Simulation summary

[HSE12s] h-Al2Ti, Ag dopant on a Ti site, 8.33% Ag: mean density of states in a window of roughly ±0.4 eV centred on EF = 0.352 states/eV per atom